First-principles data

According to transition-state theory with Eckart tunneling on ωB97M-V//ωB97X-D3(BJ), the ligand redistribution WF$_{6}$(g) + TiCl$_{4}$(g) → WClF$_{5}$(g) + TiCl$_{3}$F(g) (remark: not checked against measurements) has a decadic logarithm of the reaction rate constant in cm³ per molecule per second at 100 °C in the high-pressure limit of -23.5, a decadic logarithm of the reaction rate constant in cm³ per molecule per second at 200 °C in the high-pressure limit of -21.7, a decadic logarithm of the reaction rate constant in cm³ per molecule per second at 300 °C in the high-pressure limit of -20.5 and a decadic logarithm of the reaction rate constant in cm³ per molecule per second at 400 °C in the high-pressure limit of -19.6.

According to transition-state theory with Eckart tunneling on PBE0-D3(BJ)//ωB97X-D3(BJ), the gas-phase abstraction Ir(MeCp)(cod) + OH → Ir(cyclo[CH2CH2CHCHCH2CHCHCH])(MeCp) + H2O (cod: 1,5-cyclooctadiene) (remark: not checked against measurements; overstated, as the saddle lies below the reactants) has a decadic logarithm of the reaction rate constant in cm³ per molecule per second at 100 °C in the high-pressure limit of -9.6, a decadic logarithm of the reaction rate constant in cm³ per molecule per second at 200 °C in the high-pressure limit of -10.2, a decadic logarithm of the reaction rate constant in cm³ per molecule per second at 300 °C in the high-pressure limit of -10.7 and a decadic logarithm of the reaction rate constant in cm³ per molecule per second at 400 °C in the high-pressure limit of -11.1.